First-principles data

According to PBEsol, a slab model of the (100) surface of Ge4MnSe5 (around 9 Å in thickness) has an electron affinity of 3.79 eV.

At the LDA level, the (010) surface plane of GeSeSnTe (space group No. 160) (4.2 Å thick layer) shows an electron affinity of 4.16 eV.